1. Ga3Al2P4Sb (space group Imm2), neutral P-on-Ga antisite (site 1 of 3), 50-atom cell, from the pure elements: OFR2 (remark: doubtful: it includes the strain energy of another functional's geometry) E_f 2.73 eV